Computed values

CoPtPdSi3 [P4mm, tetragonal], under an applied pressure of 5 GPa; r²SCAN; V/N: 12.6 Å³/atom
ordered HgSe0.5Te0.5 [C2, monoclinic]; GGA-PBEsol; V/N: 31.7 Å³/atom
Mn6Zn7 [R-3m, rhombohedral]; MACE-MPA-0 (machine-learned potential) (remark: not the ground state); V/N: 14.0 Å³/atom
K2SCl4I2 [I4/mmm, tetragonal]; GGA-PBEsol; V/N: 29.3 Å³/atom
Rh2Zn3Pt3 [C222, orthorhombic]; PET-OMAD-S (machine-learned potential); V/N: 14.0 Å³/atom
Rb4HfTe4 [I-42m, tetragonal]; r²SCAN; V/N: 59.2 Å³/atom
Pd8Ga2Bi [C2/m, monoclinic]; SevenNet-0 (machine-learned potential); V/N: 16.3 Å³/atom
CrCoAl [I4mm, tetragonal]; MACE-MPA-0 (machine-learned potential) (remark: doubtful: it relaxed to a cell whose proportions differ from the given one's by over 8%); V/N: 11.8 Å³/atom